Computed values

TaTe3 in P21/m, sheet, 1 layer by DFT-LDA -> work function 4.64 eV
Nb2Ru3Ti in P4/mmm, (110) surface plane, t_film = 8.6 Å by DFT (r2SCAN) -> work function 4.44 eV
Ba3Pd7In2, (100) film, about 14 Å thick (on the ordered crystal's own axes) by DFT (r2SCAN) (remark: doubtful: a label or description may not fit the structure that was computed) -> work function 3.32 eV
Mg5Pd2Sr in Immm, (010) surface plane, t_film = 12.2 Å by DFT (PBEsol) -> work function 3.25 eV
Sn2Te3 in R-3m, two-dimensional crystal, number of layers: 3 by hybrid DFT (HSE06) -> work function 4.93 eV
Fe2NiPd in I4/mmm, (100) surface plane, t_film = 5.4 Å by HSEsol (remark: doubtful: the cells may be in different spin or electronic states, so their differences needn't come from the stated change) -> work function 4.38 eV
CoLaN3 in C2/m, (010) surface plane, t_film = 6.0 Å by DFT (PBEsol) -> work function 2.55 eV
YNi2Sb2, (100) film, about 9 Å thick (on the ordered crystal's own axes), with Pd for the outermost Ni by HSEsol -> work function 4.48 eV
CoIn2 in I4/mcm, (101) surface plane, t_film = 10.5 Å by DFT (PBEsol) -> work function 4.38 eV
Ga2HfY2 in P4/mbm, (100) surface plane, t_film = 18.2 Å by v2-sregTM -> work function 3.25 eV
BaMnP2Rh in I-4m2, (100) surface plane, t_film = 5.9 Å by DFT (PBEsol) -> work function 3.70 eV
HfSb2 in I4/mcm, (101) surface plane, t_film = 4.5 Å by optPBE-vdW -> work function 4.65 eV
TiW6 in R-3, (11-20) surface plane, t_film = 17.6 Å by DFT (PBEsol) -> work function 4.60 eV
AuBa3 in R-3m, (11-20) surface plane, t_film = 11.5 Å by hybrid DFT (HSE06) -> work function 2.37 eV
Ni4Au2Si7, (001) film, about 8 Å thick, with Pd for the outermost Ni by DFT-LDA -> work function 5.17 eV
Ti2Cu3Si in P63/mmc, (10-10) surface, 12.6 Å film by DFT (r2SCAN) -> work function 3.98 eV